First-principles data

r²SCAN on HSE06 geometries gives a vacancy of O next to interstitial H in monoclinic HfO2 [P21/c] (charge -2, spin 1/2, on the O site with 4 Hf at a mean 2.20 Å, about C1 symmetry, nucleus: O with 4 Hf at 2.11 to 2.27 Å, 2.27 Å from the atom with the most spin) (remark: in a test radical the isotropic part was over 25% off the all-electron value) an isotropic ¹⁷O hyperfine coupling a of -9.27 MHz and an axial ¹⁷O hyperfine coupling b (A∥ = a + 2b) of -3.02 MHz. HSE06 on r²SCAN geometries predicts that an In atom (neighbours O at 2.09, 2.10, 2.11, 2.24, 2.30 and 2.31 Å; nearest metal Zn at 2.98 Å; 4.73 Å from the defect) at an O vacancy (charge +1; the missing O was bonded to 4 Zn; nearest metals Zn at 1.8 Å, Zn at 2.1 Å, Zn at 2.7 Å, Zn at 2.8 Å and Ga at 3.5 Å) in amorphous 1:3:6 indium-gallium-zinc oxide (remark: not checked against measurements; a learned potential made the glass; this method's Ga and In couplings were 30 to 70% too small in two measured radicals; the isotropic part lacks core polarization; this form is never the stable one in HSE06) has an isotropic ¹¹⁵In hyperfine coupling of 41.3 MHz, a principal ¹¹⁵In hyperfine value (smallest in size) of 40.7 MHz, a principal ¹¹⁵In hyperfine value (middle in size) of 40.8 MHz and a principal ¹¹⁵In hyperfine value (largest in size) of 42.6 MHz. LAK on r²SCAN geometries gives an O atom (bonded to 3 In; 3.09 Å from the defect) at interstitial H (charge +1; as a hydroxyl; nearest metals In at 2.5 Å, In at 2.6 Å, In at 2.9 Å, In at 3.1 Å and In at 3.3 Å) in amorphous In2O3 (remark: such values missed their lab check; a learned potential made the glass; the structure isn't a minimum in HSE06) a quadrupole coupling C_Q of ¹⁷O of -1.85 MHz. ωB97M-V//ωB97X-D3(BJ) gives the gas-phase DEA channel HfF4(OH2) + e⁻ → HfF3(OH2)⁻ (as loosely bound fragments) + F (remark: not checked against measurements) a thermochemical threshold energy at 0 K of 6.11 eV.